Calculated properties

Compound  Space group  Theory  Remark  E_form [eV/atom]
Au2Li7  P-31m  rMS-RPBEl  doubtful: it includes the strain energy of another functional's geometry  -0.26
NiMn2Ge  P4/mmm  r²SCAN  doubtful  -0.21
AuCuK2Cl6  I4/mmm  AM05  doubtful: it includes the strain energy of another functional's geometry  -1.01
In5P2Bi2Sb  C2  r²SCAN  -  -0.19
TiRuSb2O8  Amm2  r²SCAN  -  -1.64
barium digermanide (BaGe2)  P6/mmm  r²SCAN  -  -0.54
InGa2NAs2  P3m1  vdW-DF2  -  0.07
Y2MgAl  P4/mmm  MS1  -  -0.31